Simulation summary

compound	space group	system	theory	remark	result
BaPb2O3	C2/c	-	LAK	doubtful: it includes the strain energy of another functional's geometry	heat of formation -1.93 eV/atom
rhombohedral ordered Ga0.4Sc0.4Al0.2N	R3m	-	DFT (r2SCAN)	without LO-TO splitting	maximum zone-center phonon frequency (no LO-TO splitting) 735 1/cm
Al4PAs2Sb	I-42m	+2% uniaxial strain along [100]	DFT (r2SCAN)	-	E(ε) − E(0) 2.364 meV/atom; applied uniaxial stress (σ > 0 for tension) 1.632 GPa
hexagonal Hf2GeN	P63/mmc	under biaxial strain of -1.2% in the (0001) plane	DFT-PBEsol	without LO-TO splitting	maximum zone-center phonon frequency (no LO-TO splitting) 559 1/cm
orthorhombic Na5LiTePo2	Imm2	-	PET-MAD-S 1.6 (machine-learned potential)	-	heat of formation -1.03 eV/atom
cubic K2AuI	Fm-3m	-	DFT-PBEsol	-	stiffness matrix element C44 7.24 GPa; Hill-averaged Poisson ratio 0.267; longitudinal sound velocity vl (polycrystalline) 2.365 km s⁻¹; polycrystalline shear wave velocity 1.333 km s⁻¹; elastic-constant Debye temperature TD 136.7 K
IrCu3	Pmmm	-	DFT (r2SCAN)	-	heat of formation 0.12 eV/atom
NiAs-type MgSe	P63/mmc	-	MS0	-	volume per atom 20.5 Å^3/atom
Ga2AlNP2	I-4m2	+3% uniaxial strain along [001], other dimensions held	DFT (r2SCAN)	-	calculated lowest direct band-gap energy E_dir 0.837 eV
cubic AuCoP	F-43m	-	HSE12s	-	calculated band-gap energy 0.00 eV
tetragonal LaAuAl3	I4mm	-	PET-OMat-S (machine-learned potential)	-	volume per atom 21.0 Å^3/atom
spinel magnesium orthogermanate	-	under biaxial strain of +1% in the (001) plane	rigid-ion Morse (force field)	-	E(ε) − E(0) 1.616 meV/atom; mean in-plane normal stress in the tension-positive convention 2.454 GPa
tetragonal CaPd2PSb	I4mm	-	DFT (r2SCAN)	-	room-temperature resistivity 26.8 μΩ·cm
monoclinic ordered Hg0.25Zn0.5Cd0.25S0.25Se0.75	Cm	under biaxial strain of +0.75% in the (001) plane	PET-OMat-S (machine-learned potential)	-	E(ε) − E(0) 0.654 meV/atom; mean in-plane normal stress in the tension-positive convention 0.531 GPa
monoclinic potassium trifluorostannate(II)	P21/m	-	DFT (LDA)	-	calculated band-gap energy 3.41 eV
cubic barium fluorozirconate	Fm-3m	-	evGW0@r2SCAN	-	calculated lowest direct band-gap energy E_dir 11.23 eV
Ba3SrSi2S8	C2	-	DFT (r2SCAN)	-	average of the 4 shortest interatomic distances from the Si site 2.140 angstrom
Si2Ge3C	Cm	-	hybrid DFT (HSE06)	-	calculated band-gap energy 0.00 eV
BeAl2Te3Se	P1	-	DFT (r2SCAN)	-	volume per atom 27.5 Å^3/atom
rhombohedral RhNiSi4	R-3m	-	revTPSS	-	DOS near EF (about ±0.2 eV) 0.186 states/eV per atom
rhombohedral BaSrAuGa	R3m	-	DFT (r2SCAN)	-	volume per atom 38.4 Å^3/atom
rhombohedral CsNaPdH2	R3m	-	DFT (r2SCAN)	-	volume per atom 26.2 Å^3/atom
orthorhombic TiW2C2	Immm	constrained to the TiNb2C2 lattice	hybrid DFT (HSE06)	without LO-TO splitting	maximum zone-center phonon frequency (no LO-TO splitting) 672 1/cm
cubic HfIrPdIn	F-43m	-	hybrid DFT (HSE06)	-	bulk modulus K 184 GPa
rhombohedral ordered Sn0.5Ge2.5Pb2	R3m	-	DFT (r2SCAN)	-	lowest zone-centre optic mode frequency (negative when imaginary) 24.18 1/cm
orthorhombic barium zinc oxide	Cmcm	-	DFT (r2SCAN)	-	mean phonon thermal conductivity κph at a temperature of 300 K 4.850 W/m·K; isotopically pure lattice thermal conductivity κ_pure at 300 K, averaged over x, y and z 4.879 W/m·K
AgInSnTe3Se	P1	-	SCAN	-	calculated band-gap energy 0.81 eV
rhombohedral Zr2InN	R-3m	-	DFT-PBEsol	-	stiffness matrix element C13 93.95 GPa; stiffness matrix element C33 239.9 GPa; stiffness matrix element C44 74.29 GPa; Hill-averaged Poisson ratio 0.267; longitudinal sound velocity vl (polycrystalline) 5.705 km s⁻¹; polycrystalline shear wave velocity 3.214 km s⁻¹
hexagonal Y2In	P63/mmc	-	DFT-PBEsol	-	calculated band-gap energy 0.00 eV
monoclinic ZnGa2SeS3	Cm	-	DFT-PBEsol	-	ε∞ (isotropic average) 6.757; polarization-averaged long-wavelength refractive index 2.599
Zn5Se3Te2	C2/m	-	DFT-PBEsol	-	DOS near EF (about ±0.2 eV) 0.236 states/eV per atom
orthorhombic LuAlTa2O8	Cmmm	-	WC	-	calculated band-gap energy 2.33 eV